RPBE ΔSCF on r2SCAN+rVV10 geometries gives a surface Ta atom (bonded to 10 Ta, and to Si and Cl of the adsorbate; 0.1 Å above the adsorbate-free surface's top heavy atom; Ta-Ta 2.79 to 3.56 Å, Ta-adsorbate Si 2.50 Å, Ta-adsorbate Cl 2.54 Å) beside reacted SiHCl3 (split into ClSi (on Ta), H (on Ta) and 2 × Cl (on Ta)) on clean Ta(110) (θ = 0.81 nm⁻²) (remark: its lab check passed, but had no case like this; other products may be lower) a BE(Ta 4f7/2) relative to the Fermi edge with single-line experimental calibration of 21.89 eV and a Ta 4f7/2 relative binding energy (substrate line set to zero) of 0.32 eV.